Computed values

* atomic H adsorbed on bare CoSi2(111), ending in a Si-Co-Si trilayer, 0.91 adsorbates per nm²: r2SCAN+rVV10 d_min(H_ads-Co_surf) 1.59 Å